At the r2SCAN meta-GGA level, a Ga vacancy with added 2 H near the interface of Al2SiO5 on GaN(0001) (3.5 Å into the GaN from interface 1, the Ga face, (0001), of GaN against Al2SiO5) (remark: one site in one model; a metastable level in HSE06; includes a wider rearrangement of the stack; an unsure charge correction; the same calculation in HSE06 missed its lab check) shows a (+3/+2) charge transition level above the VBM of GaN of 1.19 eV.
According to r2SCAN meta-GGA, an F-decorated N dangling bond with two Si neighbours near the interface of Si<sub>3</sub>N<sub>4</sub> on the polar surfaces of GaN (5.4 Å inside the a-Si<sub>3</sub>N<sub>4</sub> layer, measured from interface 1 with the Ga-face (0001) of GaN) (remark: one site in one model; one charge is only metastable; the glass itself may hold the carrier; a lower structure may be missing; the passivant doesn't stay bonded at the defect; the defect moves or rebonds away from this site; a nearby site is lower; a lower state of another sort isn't counted; the same calculation in HSE06 missed its lab check) has a (0/-1) charge transition level above the VBM of GaN of -0.24 eV.
At the HSE06 hybrid DFT level, an O vacancy with 2 N in place of 2 O beside it near the interface of SiO2 on the polar faces of GaN (0.7 Å inside the a-SiO<sub>2</sub> layer, measured from interface 1 with the Ga-face (0001) of GaN) (remark: one site in one model; involves a charge at which two N have bonded as N2 or its anion; includes a wider rearrangement of the stack; its depth differs with its charge; this method missed its lab check) shows a (+4/+3) charge transition level above the VBM of GaN of 0.23 eV.
According to r2SCAN meta-GGA, N replacing O near the interface between an Al<sub>2</sub>O<sub>3</sub> overlayer and GaN(0001) (depth 1.1 Å in the amorphous Al<sub>2</sub>O<sub>3</sub> from interface 1 (Ga-polar (0001) GaN/a-Al<sub>2</sub>O<sub>3</sub>), site with 2 Al and 1 Ga neighbours) (remark: one site in one model; one charge is only metastable; the glass itself may hold the carrier; includes a wider rearrangement of the stack; its depth differs with its charge; the same calculation in HSE06 missed its lab check) has a (+2/0) charge transition level above the VBM of GaN of -0.49 eV.